We ran HISS on a neutral O vacancy (V_O) (site 4 of 5) in FeO5PZn in P-1 (32 atoms per supercell) and found that its calculated largest spacing between adjacent energy levels near the Fermi level is 2.941 eV, its calculated energy gap between occupied and unoccupied states is 2.941 eV, its total magnetic moment per cell is 0.000 μ_B and its maximum spin magnetic moment on a single atom is 4.169 μ_B.
We ran BEEF-vdW on Ba2O4V in P2_1/c and found that its maximum spin magnetic moment on a single atom is 0.837 μ_B.
We ran HSE06 on Co2Fe3Ni7 in C2 and found that its calculated bandgap is 0.00 eV.
When Ba2S2Se2Ta in I4/mmm is calculated with r2SCAN+rVV10, the calculated bandgap is 0.00 eV.
When the (100) surface of LuCoH3 in Cmcm (5.3 Å film) is calculated with r²SCAN (remark: doubtful), the spin polarization around the Fermi energy is -6.37 %.
We ran r²SCAN on the (11-20) surface of Ba2Pt2Al in R-3m (8.7 Å film) and found that its mean distance to the closest neighbouring atom is 2.735 Å, its film thickness (nucleus to nucleus) is 7.417 Å and its minimum interatomic distance is 2.505 Å.
We ran r²SCAN on a neutral Ag vacancy (V_Ag) in Ag3BaTe3 in R-3 (28 atoms per supercell) and found that its mean density of states in a window of roughly ±0.4 eV centred on EF is 0.693 states/eV per atom.
When P on the N site (P_N) in As4Ga3In3N2 in Cm (on 1 of 6 sublattice sites) is calculated with LDA (remark: doubtful: it includes the strain energy of another functional's geometry), the substitutional energy is -0.20 eV.